Calculated properties

ordered Ga$_{0.4}$Al$_{0.6}$N [#44], +6.75% shear deformation between [001] and [100]
functional: AM05
remark: doubtful
electron effective mass: 0.37 electron masses

LiBi [P63/mmc]
functional: PET-MAD-S 1.6 (machine-learned potential)
formation energy: -0.21 eV per atom